First-principles data

Task: estimate the Boltzmann equation in PET-MAD, on a structure that the potential relaxed and DFT didn't result for LaBiPtO6 (P312) (temperature: 300).
Answer: direction-averaged lattice thermal conductivity at 300 K from the phonon BTE with a machine-learning interatomic potential 5.59 W/(m K), BTE-calculated κ_latt in the direction of easiest heat flow at 300 K (ML interatomic potential) 6.11 W/(m K), κL along the lowest-κ direction at 300 K (MLIP, BTE) 4.56 W/(m K), max/min LTC anisotropy at 300 K (MLIP-BTE) 1.34, κL,avg (300 K, isotopically pure, BTE, MLIP) 5.60 W/(m K) and MLIP-BTE average phonon linewidth normalized by frequency at 300 K 1.20 %

Q: What does Boltzmann equation in PET-MAD, on a structure that the potential relaxed and DFT didn't give for Al2Bi3KSn (#160) (temperature: 300)?
A: The direction-averaged lattice thermal conductivity at 300 K from the phonon BTE with a machine-learning interatomic potential is 2.78 W/(m K), the BTE-calculated κ_latt in the direction of easiest heat flow at 300 K (ML interatomic potential) is 3.61 W/(m K), the κL along the lowest-κ direction at 300 K (MLIP, BTE) is 1.14 W/(m K), the max/min LTC anisotropy at 300 K (MLIP-BTE) is 3.17, the κL,avg (300 K, isotopically pure, BTE, MLIP) is 2.80 W/(m K) and the MLIP-BTE average phonon linewidth normalized by frequency at 300 K is 1.36 %.

Q: What does Boltzmann equation in PET-MAD, on a structure that the potential relaxed and DFT didn't give for As4Hg (#19) (temperature: 300)?
A: The direction-averaged lattice thermal conductivity at 300 K from the phonon BTE with a machine-learning interatomic potential is 0.67 W/(m K), the BTE-calculated κ_latt in the direction of easiest heat flow at 300 K (ML interatomic potential) is 0.73 W/(m K), the κL along the lowest-κ direction at 300 K (MLIP, BTE) is 0.55 W/(m K), the max/min LTC anisotropy at 300 K (MLIP-BTE) is 1.33, the κL,avg (300 K, isotopically pure, BTE, MLIP) is 0.67 W/(m K) and the MLIP-BTE average phonon linewidth normalized by frequency at 300 K is 2.16 %.

Task: estimate the Boltzmann equation in PET-MAD, on a structure that the potential relaxed and DFT didn't result for Ba3O5Ti (#130) (temperature: 300).
Answer: direction-averaged lattice thermal conductivity at 300 K from the phonon BTE with a machine-learning interatomic potential 1.31 W/(m K), BTE-calculated κ_latt in the direction of easiest heat flow at 300 K (ML interatomic potential) 1.36 W/(m K), κL along the lowest-κ direction at 300 K (MLIP, BTE) 1.28 W/(m K), max/min LTC anisotropy at 300 K (MLIP-BTE) 1.06, κL,avg (300 K, isotopically pure, BTE, MLIP) 1.31 W/(m K) and MLIP-BTE average phonon linewidth normalized by frequency at 300 K 5.43 %